With HSE06, we obtain for PdPtSi (space group F-43m, cubic) a calculated band gap of 0.00 eV.
Calculations on Co4N (space group Pm-3m) (+3% biaxial strain in the (111) plane, other dimensions held) with PBEsol yield a lowest optical phonon at the zone centre (negative if imaginary) of 85.63 cm⁻¹.
With BEEF-vdW, we obtain for As2AuIn3Te2 (space group P-4m2, tetragonal) (shear strain of +6.75% between the [110] and [001] directions) (remark: without LO-TO splitting) a highest zone-center phonon of 196 cm⁻¹.
With PBEsol, we obtain for K2NaO8V (space group I-42m, tetragonal) a bulk modulus of 37 GPa.